{"formula": "HfTaMo2", "sg": "#123", "xc": "HSE", "bulk modulus [GPa]": 199}
{"formula": "SbAsN6", "sg": "#146", "xc": "GGA-PBEsol", "bulk modulus [GPa]": 107}